DFT results

Within HSE, orthorhombic SnHfTe4 in Cmc21, orthorhombic is found to have a calculated layer band gap of 1.21 eV.